Simulation summary

Calculations on 4-layer MoSe2 with AbA BcB CaC AcA stacking (site letters run upward through the stack, cations lowercase and anions uppercase) with r2SCAN+rVV10 yield a spacing between the facing atomic planes of layers 1 and 2 (from the bottom) of 3.251 Å, a spacing between the facing atomic planes of layers 2 and 3 (from the bottom) of 3.245 Å and a spacing between the facing atomic planes of layers 3 and 4 (from the bottom) of 3.254 Å. Calculations on a 5-layer stack of BN in Ab Bc Ca Ac Cb stacking (site letters run upward through the stack, cations lowercase and anions uppercase) with rev-vdW-DF2 (remark: not checked against measurements) yield a spacing between the facing atomic planes of layers 1 and 2 (from the bottom) of 3.272 Å, a spacing between the facing atomic planes of layers 2 and 3 (from the bottom) of 3.262 Å, a spacing between the facing atomic planes of layers 3 and 4 (from the bottom) of 3.275 Å and a spacing between the facing atomic planes of layers 4 and 5 (from the bottom) of 3.269 Å. Calculations on a 4-layer stack of InSe in AbbA BccB CaaC AbbA stacking (site letters run upward through the stack, cations lowercase and anions uppercase) with optB86b-vdW (remark: not checked against measurements) yield a spacing between the facing atomic planes of layers 1 and 2 (from the bottom) of 3.015 Å, a spacing between the facing atomic planes of layers 2 and 3 (from the bottom) of 3.011 Å and a spacing between the facing atomic planes of layers 3 and 4 (from the bottom) of 3.015 Å. Calculations on a 5-layer stack of MoS2 in AbA CaC AcA CaC AcA stacking (sites lettered from the bottom, anions in capitals) with DFT (LDA) (remark: not checked against measurements) yield a spacing between the facing atomic planes of layers 1 and 2 (from the bottom) of 2.896 Å, a spacing between the facing atomic planes of layers 2 and 3 (from the bottom) of 2.929 Å, a spacing between the facing atomic planes of layers 3 and 4 (from the bottom) of 2.929 Å and a spacing between the facing atomic planes of layers 4 and 5 (from the bottom) of 2.925 Å. With rev-vdW-DF2, we obtain for a van der Waals stack of 5 WS2 monolayers arranged as AbA BaB AbA BaB AbA (site letters run upward through the stack, cations lowercase and anions uppercase) (remark: not checked against measurements) a spacing between the facing atomic planes of layers 1 and 2 (from the bottom) of 3.056 Å, a spacing between the facing atomic planes of layers 2 and 3 (from the bottom) of 3.055 Å, a spacing between the facing atomic planes of layers 3 and 4 (from the bottom) of 3.055 Å and a spacing between the facing atomic planes of layers 4 and 5 (from the bottom) of 3.056 Å. With optB86b-vdW, we obtain for a stack of MoSe2, WSe2 and MoSe2 (bottom to top) in AbA BcB AbA stacking (sites lettered from the bottom, anions in capitals, strained to a common lattice) (remark: not checked against measurements) a spacing between the facing atomic planes of layers 1 and 2 (from the bottom) of 3.184 Å and a spacing between the facing atomic planes of layers 2 and 3 (from the bottom) of 3.184 Å. Calculations on trilayer MoS2–WS2–MoS2 stacked AbA–BcB–CaC from the bottom up (bottom-up stacking notation, uppercase anions, strained into a commensurate 1×1 cell) with DFT (LDA) (remark: not checked against measurements) yield a spacing between the facing atomic planes of layers 1 and 2 (from the bottom) of 2.922 Å and a spacing between the facing atomic planes of layers 2 and 3 (from the bottom) of 2.914 Å. With optB86b-vdW, we obtain for a stack of α-In2Se3 (fourfold side up), α-In2Se3 (fourfold side down) and α-In2Se3 (fourfold side down) (bottom to top) in AcBbA CbBaC AbBcA stacking (site letters run upward through the stack, cations lowercase and anions uppercase) (remark: not checked against measurements; rough, as the gap is nearly or fully closed) a spacing between the facing atomic planes of layers 1 and 2 (from the bottom) of 2.954 Å and a spacing between the facing atomic planes of layers 2 and 3 (from the bottom) of 2.970 Å. Calculations on a 6-layer stack of WSe2 in AbA BcB AbA BcB AbA BcB stacking (sites lettered from the bottom, anions in capitals) with optB86b-vdW (remark: not checked against measurements) yield a spacing between the facing atomic planes of layers 1 and 2 (from the bottom) of 3.194 Å, a spacing between the facing atomic planes of layers 2 and 3 (from the bottom) of 3.194 Å, a spacing between the facing atomic planes of layers 3 and 4 (from the bottom) of 3.195 Å, a spacing between the facing atomic planes of layers 4 and 5 (from the bottom) of 3.194 Å and a spacing between the facing atomic planes of layers 5 and 6 (from the bottom) of 3.196 Å. Calculations on a 4-layer stack of H-MoTe2 in AbA BcB CaC AbA stacking (site letters run upward through the stack, cations lowercase and anions uppercase) with r2SCAN+rVV10 yield a spacing between the facing atomic planes of layers 1 and 2 (from the bottom) of 3.567 Å, a spacing between the facing atomic planes of layers 2 and 3 (from the bottom) of 3.561 Å and a spacing between the facing atomic planes of layers 3 and 4 (from the bottom) of 3.568 Å.